DFT results

Q: What does rev-vdW-DF2 give for CH2CHCHCCH2 adsorbed on Al/Cu-terminated η2-CuAl(001) (axes b < c < a)?
A: The d(C_ads–Al_surf), shortest is 2.03 Å and the longest C-C bond length in the adsorbate is 1.44 Å.

Task: estimate the rev-vdW-DF2 result for CH$_{3}$C(CH$_{2}$)N* on Al-terminated NiAl(100).
Answer: d(C_ads–Al_surf), shortest 2.12 Å, d(N_ads–Al_surf), shortest 1.94 Å, length of the C–H bond in the adsorbed state 1.10 Å, longest C-C bond length in the adsorbate 1.50 Å and length of the C–N bond in the adsorbed state 1.32 Å

Q: What does rev-vdW-DF2 give for CH3N(CH3)CH2CH2NCH adsorbed on Al-terminated Ni2Al3(10-11)?
A: The d(C_ads–Al_surf), shortest is 2.01 Å, the d(N_ads–Al_surf), shortest is 1.95 Å, the max. C-N bond length (adsorbate) is 1.51 Å and the d_C–C of the adsorbed species is 1.53 Å.